PBE0@PBE gives a sheet of trigonal HfSSe (P3m1, trigonal) (1 layer thick) a theoretical electronic band gap of 2.23 eV.